{"compound": "O12Pt3Sb2Tl2", "space_group": "No. 12", "method": "HSE06 hybrid DFT", "theoretical band-gap energy [eV]": 1.4}
{"compound": "Pt3Se4", "space_group": "No. 166", "method": "r2SCAN, from the Fermi surface", "average Drude plasma frequency calculated with r2SCAN [eV]": 4.00}
{"compound": "Mg2N9Sc4Zr3", "space_group": "No. 71", "method": "r2SCAN meta-GGA", "atomic volume [Å³ per atom]": 11}
{"compound": "ScSbS", "space_group": "P21/m", "method": "r2SCAN meta-GGA", "total magnetic moment per atom [μB/atom]": 0.0}
{"compound": "ordered Hg0.4Cd0.4Zn0.2Te", "space_group": "No. 119", "method": "perturbation theory (r2SCAN)", "high-frequency dielectric constant used as input to AMSET": 10.0}
{"compound": "FeZn", "space_group": "No. 123", "method": "r2SCAN meta-GGA", "atomic volume [Å³ per atom]": 13}
{"compound": "AlNZn2Zr3", "space_group": "No. 227", "method": "r2SCAN meta-GGA", "remark": "the magnetic order is undecided", "total magnetic moment per atom [μB/atom]": 0.1}
{"compound": "Be2ClF7", "space_group": "No. 9", "method": "r2SCAN+rVV10", "atomic volume [Å³ per atom]": 13}
{"compound": "AgAl3Sb2Te2", "space_group": "No. 26", "system": "temperature: 300", "method": "r2SCAN+rVV10", "lattice thermal conductivity κL in the c direction at 300 K from the phonon BTE with the r2SCAN functional [W/m-K]": 2.70}
{"compound": "ordered NiIn0.5Ga0.5", "space_group": "No. 25", "method": "r2SCAN meta-GGA", "ΔHf [eV per atom]": -0.3}
{"compound": "GeSe3Zn", "space_group": "No. 122", "system": "wavelength: 470, thickness: 500, diameter: 20, bias: 1.2, gap: HSE06, bands: semilocal", "method": "a photodiode's simulation (drift-diffusion, with HSE06's gap and AMSET on r2SCAN's bands)", "photodiode f_3dB [GHz]": 30.59, "QE at 470 nm [%]": 100, "bandwidth-efficiency product (BEP) [GHz]": 30.45, "photocurrent density at saturation [A/cm²]": 4616.6}
{"compound": "AsGeLiMgMn2", "space_group": "No. 129", "method": "r2SCAN meta-GGA", "D_calc [g cm⁻³]": 4.48, "formation energy with respect to competing phases [meV/atom]": 54, "cohesion energy [eV per atom]": 3.23, "DOS at the Fermi level [per eV per atom]": 0.14}
{"compound": "(013)-oriented AsCs3Te4 surface", "space_group": "No. 62", "method": "r2SCAN+rVV10", "specific surface energy [J/m2]": 0.3}
{"compound": "BiO2Rb", "space_group": "No. 57", "method": "r2SCAN+rVV10", "highest AO figure of merit for longitudinal acoustic waves [10⁻¹⁵ s³/kg]": 103.50, "maximum Brillouin figure of merit n⁷p²/(ρv) [10⁻⁹ m² s/kg]": 690.1, "pressure coefficient of the mean refractive index [10⁻³ per GPa]": 45.43, "largest stress-optical coefficient [per TPa]": 21.4}
{"compound": "ordered Mg0.25Cd0.5Zn0.25As", "space_group": "No. 4", "system": "temperature: 600, bands: hse06, carriers: electrons, doping: 19", "method": "AMSET without the carriers' screening of phonons (r2SCAN's bands fitted to HSE06's, with spin-orbit coupling)", "μe (AMSET, 600 K) [cm2/V·s]": 106, "second-best-axis μn at 600 K computed with AMSET [cm2/V·s]": 107, "POP share of the total electron scattering rate at 600 K (pure crystal) [%]": 96, "polar optical phonon scattering rate of electrons in the pure crystal at 600 K [per ps]": 55.1, "AMSET carrier mobility at an n-type doping level of 10¹⁹ cm⁻³ and T = 600 K [cm2/V·s]": 93, "n-type electrical conductivity from AMSET at a carrier density of 10¹⁹ cm⁻³ and T = 600 K [S/cm]": 149}
{"compound": "SbAsTe3", "space_group": "C2/m", "method": "G₀W₀@r2SCAN (with r2SCAN's spin-orbit coupling added)", "theoretical direct bandgap Eg,dir (G0W0 with SOC) [eV]": 0.42, "theoretical minimum direct gap minus fundamental gap from G0W0 with spin-orbit coupling [eV]": 0.10}
{"compound": "BCo2Fe", "space_group": "No. 62", "method": "r2SCAN meta-GGA", "modulus of rigidity [GPa]": 112, "E [GPa]": 290}
{"compound": "Al2Ge3O9", "space_group": "No. 8", "method": "HSE06 hybrid DFT", "total magnetic moment per atom [μB/atom]": 0.0}
{"compound": "Bi2Ti2O7", "space_group": "P32", "method": "r2SCANh, of the electrons alone, at long wavelengths", "optical refractive index": 2.441, "optical anisotropy Δn": 0.005}
{"compound": "ClFOSe", "space_group": "No. 29", "method": "HSE06 hybrid DFT", "theoretical direct gap Eg^dir [eV]": 4.98, "theoretical band gap with SOC [eV]": 4.85}
{"compound": "GaLi2Mg", "space_group": "No. 216", "system": "wavelength: 633, thickness: 10", "method": "PBEsol, from the optical spectrum", "Drude plasma frequency [eV]": 6.32}
{"compound": "AgLa3", "space_group": "No. 123", "method": "r2SCAN meta-GGA", "modulus of rigidity [GPa]": 14, "E [GPa]": 37}
{"compound": "BaCdOS", "space_group": "No. 63", "method": "r2SCAN meta-GGA", "atomic volume [Å³ per atom]": 22}
{"compound": "Li3MgNb3O24W4Zr", "space_group": "No. 25", "method": "r2SCAN meta-GGA", "D_calc [g cm⁻³]": 6.21, "formation energy with respect to competing phases [meV/atom]": 20, "cohesion energy [eV per atom]": 6.33}